Task: estimate the DFT (PBE) result for a sheet of HfSSe.
Answer: valence band maximum below the vacuum level 5.7 eV

Task: estimate the revPBE result for a sheet of ZrSnS<sub>4</sub>.
Answer: valence band maximum below the vacuum level 6.5 eV